Within r2SCAN with a full core hole, an O atom (neighbours Zn at 1.92 Å (which has 4 O), In at 2.05 Å (5 O), In at 2.12 Å (5 O); 2.47 Å from the defect) at an O vacancy (charge +2; the missing O was bonded to 3 In; nearest metals In at 2.2 Å, In at 2.4 Å, In at 2.7 Å, Zn at 2.9 Å and In at 3.4 Å) in amorphous In-Zn oxide (In:Zn = 5:1) (1 eV broadening, energy scale calibrated to ZnO's measured peak) (remark: not checked against measurements; a learned potential made the glass) is found to have an O K-edge σ<sub>abs</sub> at peak 1 of 3 of 0.82 Mb, a σ<sub>abs</sub> at O K-edge peak 2 of 3 of 0.53 Mb and an O K-edge absorption cross section at the 3rd of 3 peaks of 0.52 Mb. A C atom (in C6H13O3V; bonded to O and 2 C) of the adsorbed product of the step O-VO(OiPr)2* + H → O-VO(OiPr)(OCMe2)* + H2 (earlier: VO(OiPr)3 binds at O-H and loses OiPr as iPrOH) on (101) face of alpha-cristobalite SiO<sub>2</sub> carrying 4.9 hydroxyls per square nanometre as single silanols (θ = 0.61 nm⁻²) was studied in r2SCAN on r2SCAN+rVV10 geometries (remark: the product may have lower forms; less sure, as electrons probably drifted into a level that the hole pulls down), where its q<sub>Bader</sub>(C) with the core hole (hole charge included) equals -0.17 e, its local spin moment of C in the presence of the core hole equals 0.39 Bohr magnetons and its increase in the adsorbate's Bader electron population with the core hole (an overestimate of the charge transfer) equals 0.25. Within optB88-vdW//rev-vdW-DF2, atomic H adsorbed on Ru(10-15) precovered with 1.8 chd per nm² (1.69 nm² cell, chd: 1,3-cyclohexadiene) (remark: the same calculation in rev-vdW-DF2 missed its lab check on clean surfaces) is found to have an E<sub>form</sub> (ref. H<sub>2</sub>(g)) of -0.58 eV. Within HSE06 ΔSCF on r2SCAN+rVV10 geometries, an S atom (bonded to H and C, and to Hf of the surface) of intact adsorbed EtSH on F-terminated amorphous HfO<sub>2</sub> (6.7 F nm⁻²) (θ = 0.84 nm⁻²) (remark: not checked against measurements; one small patch, and a learned potential made the glass; the surface is metastable, as it has a lower form) is found to have a S 2p3/2 core-electron binding energy shift (ΔCEBE) relative to S bonded to H and C in the free ethanethiol molecule of 0.47 eV.